formula; space group; system; functional; remark; result
KP3O8; P-3, no. 147; -; r2SCAN; -; magnetic moment 0.00 μB/atom
corundum-type Mg4Nb2O9; -; -; HSE06; -; computed band gap 5.27 eV
BaCu2S2; P-3m1, no. 164; -; r2SCAN; -; formation energy -1.04 eV/atom
Ti5Sn3O; P63/mcm; (0001) surface; r2SCAN; -; work function 3.41 eV
Cu2ZnSiS4; Pmn21; -; r2SCAN, averaged at 300 K, over all directions; -; mean hole mass 1.14 mₑ
Y3MoO6; R-3, no. 148; -; r2SCAN+U; -; "density 5.35 g/cm³; energy above competing phases -6 meV/atom"
ZnZrNb2O8; P2, no. 3; -; r2SCAN; -; "density 5.59 g/cm³; energy above competing phases 17 meV/atom; cohesive energy 6.47 eV/atom"
Rb2GeSe3; C2/m, no. 12; (110) face; r2SCAN+rVV10; -; surface energy 0.25 J/m2
chalcopyrite lithium indium ditelluride; -; -; the study of doping limits (r2SCAN, against HSE06's band edges); -; "n-type doping limit below the conduction-band bottom 0.32 eV; p-type doping limit above the valence-band top 0.39 eV"
Fe7Co; Im-3m; interstitial Al; r2SCAN; with one Fe atom pushed out of its site, sensitive to the k-mesh, with the framework broken; binding energy of one added Al atom -4.38 eV
Ba2Ti11O24; P1, no. 1; -; r2SCAN; -; magnetic moment 0.00 μB/atom
Li6ZnPb; R-3m, no. 166; -; r2SCAN+rVV10; -; magnetic moment 0.00 μB/atom
HfZn2Al; P4/mmm, no. 123; -; r2SCAN; -; bulk modulus 115 GPa
Pd4Cu3Ga2; P-3m1, no. 164; -; r2SCAN; -; bulk modulus 171 GPa
Mg3HgTe4; P-43m; Bi on Te's site; the study of a defect (r2SCAN+rVV10, against HSE06's band edges); -; defect's formation energy in mid-gap, under the growth that favours it 2.29 eV
CuCrZrS4; Imma, no. 74; -; r2SCAN; -; "shear modulus 40 GPa; Young's modulus 104 GPa"
Ag2MgGeS4; I-4, no. 82; (110) face; r2SCAN; on (110), next to Ag, Mg and S; "barrier to splitting adsorbed H2 in r2SCAN 0.77 eV; barrier to splitting gaseous H2 in r2SCAN 0.544 eV; transition-state energy for splitting H2 in r2SCAN 0.54 eV"
Ba3Ti3O8; Cmmm, no. 65; -; r2SCAN; -; bulk modulus 158 GPa
Ga5As3Te3; Cm; (13-3) surface; r2SCAN; -; surface energy 0.56 J/m2
ordered Sn0.125Ge0.875; P-43m, no. 215; (110) face; r2SCAN; -; surface energy 1.05 J/m2
AgGaSe2 (silver gallium diselenide); P-4m2, no. 115; -; HSE06+D3; -; magnetic moment 0.00 μB/atom
brannerite-type zinc metavanadate; C2/m, no. 12; -; r2SCAN+U; -; "shear modulus 38 GPa; Young's modulus 95 GPa"
CrGe3S8F48; C2/m; -; r2SCAN+rVV10; -; "shear modulus 6 GPa; Young's modulus 16 GPa"
TlTiWO5F; Ima2; (010) surface; r2SCAN; -; surface energy 0.60 J/m2